Simulation summary

Formula; Case; Method; Remark; Result
reaction N2H4* + Cl* → NH2NH* + HCl* on the Mo(321) surface; -; harmonic transition-state theory on RPBE//rev-vdW-DF2; only an estimate, as no saddle converged; "log10 of the forward rate constant in s⁻¹ (200 °C, per site at unit coverages) -4.5; log10 of the forward rate constant in s⁻¹ (300 °C, per site at unit coverages) -1.3; log10 of the forward rate constant in s⁻¹ (400 °C, per site at unit coverages) 0.9; log10 of the backward rate constant in s⁻¹ (300 °C, per site at unit coverages) 12.6"
CH2C(C)CH* dissociation into CH2CC* and CH* on O-precovered Ru(0001) (3.9 O/nm²); 1.02 nm² cell; harmonic transition-state theory on r²SCAN+rVV10//rev-vdW-DF2; the same calculation in rev-vdW-DF2 missed its lab check on clean surfaces' barriers; "log10 of the forward rate constant in s⁻¹ (200 °C) 4.5; log10 of the forward rate constant in s⁻¹ (300 °C) 6.1; log10 of the forward rate constant in s⁻¹ (400 °C) 7.2; log10 of the backward rate constant in s⁻¹ (300 °C, per site at unit coverages) 2.1"
Al(CH3)3I* dissociation into Al(CH3)2I* and CH3* on the Al-terminated θ-CuAl2(001) surface; -; harmonic transition-state theory on rev-vdW-DF2; this method missed its lab check on barriers; "log10 of the forward rate constant in s⁻¹ (200 °C) 9.1; log10 of the forward rate constant in s⁻¹ (300 °C) 9.8; log10 of the forward rate constant in s⁻¹ (400 °C) 10.3; log10 of the backward rate constant in s⁻¹ (300 °C, per site at unit coverages) 4.7"
the reaction SiClI3* → SiI3* + Cl* on Si-terminated MnP-type RhSi(011) (axes b < a < c); -; harmonic transition-state theory on RPBE//rev-vdW-DF2; "the path may rise further; only an estimate, as no saddle converged; a reactant or product has no intact minimum; the reactant is unbound in this method, so this means little"; "log10 of the forward rate constant in s⁻¹ (200 °C) 12.2; log10 of the forward rate constant in s⁻¹ (300 °C) 12.2; log10 of the forward rate constant in s⁻¹ (400 °C) 12.3"
dissociation of adsorbed SiBr3N(CH3)2 into adsorbed SiBr2N(CH3)2 and adsorbed Br on the Si-terminated (021) surface of C49-TiSi2 (indexed with a < c < b); -; harmonic transition-state theory on RPBE//rev-vdW-DF2; the reactant is unbound in this method, so this means little; "log10 of the forward rate constant in s⁻¹ (200 °C) 5.1; log10 of the forward rate constant in s⁻¹ (300 °C) 6.4; log10 of the forward rate constant in s⁻¹ (400 °C) 7.2"
loss of one H atom from surface-bound Ru(CH3CH(CH2)CH3)F4 yielding Ru(CH3C(CH2)CH3)F4 and H adsorbates on aluminum-terminated RuAl(100); -; harmonic transition-state theory on rev-vdW-DF2; this method missed its lab check on barriers; "log10 of the forward rate constant in s⁻¹ (200 °C) -6.5; log10 of the forward rate constant in s⁻¹ (300 °C) -3.1; log10 of the forward rate constant in s⁻¹ (400 °C) -0.7; log10 of the backward rate constant in s⁻¹ (300 °C, per site at unit coverages) -6.3"
reaction tmeda* → CH3N(CH2)CH2CH2N(CH3)CH3* + H* on Al/Ni-terminated NiAl(110); tmeda: tetramethylethylenediamine; harmonic transition-state theory on r²SCAN+rVV10//rev-vdW-DF2; the same calculation in rev-vdW-DF2 missed its lab check on barriers; "log10 of the forward rate constant in s⁻¹ (200 °C) 1.4; log10 of the forward rate constant in s⁻¹ (300 °C) 3.4; log10 of the forward rate constant in s⁻¹ (400 °C) 4.8; log10 of the backward rate constant in s⁻¹ (300 °C, per site at unit coverages) 4.7; log10 of the reaction probability per collision from the gas (300 °C) -2.6"
dissociation of adsorbed MoOCl into adsorbed MoO and Cl on Mo/N-terminated β-Mo2N(001); -; harmonic transition-state theory on r²SCAN+rVV10//rev-vdW-DF2; "the same calculation in rev-vdW-DF2 missed its lab check on barriers; the saddle has no imaginary mode on a rigid slab"; "log10 of the forward rate constant in s⁻¹ (200 °C) 0.4; log10 of the forward rate constant in s⁻¹ (300 °C) 2.6; log10 of the forward rate constant in s⁻¹ (400 °C) 4.2; log10 of the backward rate constant in s⁻¹ (300 °C, per site at unit coverages) 10.9"
elementary step HCl(ads) + O(ads) → OH(ads) + Cl(ads) on Rh(111); -; harmonic transition-state theory on rev-vdW-DF2; "this method missed its lab check on barriers; no saddle, as the path falls straight to the products"; "log10 of the forward rate constant in s⁻¹ (200 °C, per site at unit coverages) 11.8; log10 of the forward rate constant in s⁻¹ (300 °C, per site at unit coverages) 11.6; log10 of the forward rate constant in s⁻¹ (400 °C, per site at unit coverages) 11.6; log10 of the backward rate constant in s⁻¹ (300 °C, per site at unit coverages) 3.1"
CH3CH2CH3(ads) → CH3CH2CH2(ads) + H(ads) on the Ir(211) surface; -; harmonic transition-state theory on optB88-vdW//rev-vdW-DF2; the same calculation in rev-vdW-DF2 missed its lab check on barriers; "log10 of the forward rate constant in s⁻¹ (200 °C) 9.1; log10 of the forward rate constant in s⁻¹ (300 °C) 9.7; log10 of the forward rate constant in s⁻¹ (400 °C) 10.1; log10 of the backward rate constant in s⁻¹ (300 °C, per site at unit coverages) 4.0; log10 of the reaction probability per collision from the gas (300 °C) -0.8"
reaction Co(CH3CH(CH3)NC(CH2)NCH(CH3)CH3)(iPr-amd)* → Co(iPr-amd)* + CH3CH(CH3)NC(CH2)NCH(CH3)CH3* on Si-terminated CoSi2(111); iPr-amd: N,N'-diisopropylacetamidinate; harmonic transition-state theory on RPBE//rev-vdW-DF2; -; "log10 of the forward rate constant in s⁻¹ (200 °C) 8.5; log10 of the forward rate constant in s⁻¹ (300 °C) 9.3; log10 of the forward rate constant in s⁻¹ (400 °C) 9.9; log10 of the backward rate constant in s⁻¹ (300 °C, per site at unit coverages) -11.0"
the reaction Ni(EtCp)* → Ni(cyclo[C(CHCH3)CHCHCHCH])* + H* on Ni(111); -; harmonic transition-state theory on r²SCAN+rVV10//rev-vdW-DF2; the same calculation in rev-vdW-DF2 missed its lab check on barriers; "log10 of the forward rate constant in s⁻¹ (200 °C) 5.2; log10 of the forward rate constant in s⁻¹ (300 °C) 6.5; log10 of the forward rate constant in s⁻¹ (400 °C) 7.4; log10 of the backward rate constant in s⁻¹ (300 °C, per site at unit coverages) 5.9"
elementary step Ti(CH3)Cl3* + H* ⟶ Ti(CH3)Cl2* + HCl* on Al-terminated γ-phase TiAl(110); -; harmonic transition-state theory on RPBE//rev-vdW-DF2; may include the slab's own magnetism; "log10 of the forward rate constant in s⁻¹ (200 °C, per site at unit coverages) -6.5; log10 of the forward rate constant in s⁻¹ (300 °C, per site at unit coverages) -2.8; log10 of the forward rate constant in s⁻¹ (400 °C, per site at unit coverages) -0.2; log10 of the backward rate constant in s⁻¹ (300 °C, per site at unit coverages) 10.2"
AlH(CH3)2F* + TaF4* → Ta(CH3)F4* + AlH(CH3)F* on Al3Ta(110) (Al termination); -; harmonic transition-state theory on rev-vdW-DF2; this method missed its lab check on barriers; "log10 of the forward rate constant in s⁻¹ (200 °C, per site at unit coverages) -3.9; log10 of the forward rate constant in s⁻¹ (300 °C, per site at unit coverages) -1.5; log10 of the forward rate constant in s⁻¹ (400 °C, per site at unit coverages) 0.3; log10 of the backward rate constant in s⁻¹ (300 °C, per site at unit coverages) 0.1"
the reaction SiHOC(CH3)(CHC(CH3)(O))* → SiOC(CH3)(CHC(CH3)(O))* + H* on Si-terminated IrSi(011) (axes b < a < c); -; harmonic transition-state theory on r²SCAN+rVV10//rev-vdW-DF2; the same calculation in rev-vdW-DF2 missed its lab check on barriers; "log10 of the forward rate constant in s⁻¹ (200 °C) 3.8; log10 of the forward rate constant in s⁻¹ (300 °C) 5.5; log10 of the forward rate constant in s⁻¹ (400 °C) 6.7; log10 of the backward rate constant in s⁻¹ (300 °C, per site at unit coverages) 9.1"
elementary step cyclo[CH(SiI2)CHCHCHCH]* → cyclo[CH(SiI)CHCHCHCH]* + I* on the Ni/Si-terminated NiSi(111) surface; -; harmonic transition-state theory on r²SCAN+rVV10//rev-vdW-DF2; the same calculation in rev-vdW-DF2 missed its lab check on barriers; "log10 of the forward rate constant in s⁻¹ (200 °C) 12.2; log10 of the forward rate constant in s⁻¹ (300 °C) 12.5; log10 of the forward rate constant in s⁻¹ (400 °C) 12.7; log10 of the backward rate constant in s⁻¹ (300 °C, per site at unit coverages) 8.2"